{"compound": "GeMgMn (100) surface", "space_group": "P4/nmm, no. 129", "system": "7.7 Å thin film", "method": "r2SCAN meta-GGA", "density of states within about 0.2 eV of the Fermi energy [states/eV per atom]": 0.606, "spin polarisation of the electronic states near the Fermi level [%]": -24.33, "largest atomic spin magnetic moment [Bohr magnetons]": 3.521}
{"compound": "IrCuAl2", "space_group": "Fm-3m", "system": "neutral Cu-on-Al antisite, 32-atom cell", "method": "MS-PBEl", "density of states within about 0.4 eV of the Fermi energy [states/eV per atom]": 0.355}
{"compound": "Ag4Au5 (100) surface", "space_group": "I4/mmm, no. 139", "system": "17.3 Å thin film", "method": "HSE06 hybrid DFT", "E_vac − E_F [eV]": 4.62}
{"compound": "Ag2Au4Pd5 (010) surface", "space_group": "P-1, no. 2", "system": "4.8 Å thin film", "method": "PET-MAD-S 1.6 (machine-learned potential)", "specific surface energy [J/m²]": 1.35}
{"compound": "La2CdZnAs2O2", "space_group": "P-4m2", "system": "neutral As-on-Zn antisite, 32-atom cell", "method": "r²SCAN0", "computed widest band gap in the vicinity of the Fermi level [eV]": 0.478, "net μ_spin per cell [Bohr magnetons]": 1, "largest atomic spin magnetic moment [Bohr magnetons]": 0.365}
{"compound": "LuO5ScZr", "space_group": "Cmc21, no. 36", "system": "neutral scandium vacancy defect (VSc), 32-atom simulation cell", "method": "r²SCAN+D3(BJ)", "net μ_spin per cell [Bohr magnetons]": 3, "largest atomic spin magnetic moment [Bohr magnetons]": 0.708}
{"compound": "CrMoNb6 (100) surface", "space_group": "I4/mmm, no. 139", "system": "6.8 Å thin film", "method": "optPBE-vdW", "magnetic moment per atom [μ_B/atom]": 0.10}
{"compound": "PdRu4Si5 (110) surface", "space_group": "P4/mmm, no. 123", "system": "6.2 Å thin film", "method": "optB88-vdW", "density of states within about 0.2 eV of the Fermi energy [states/eV per atom]": 0.525}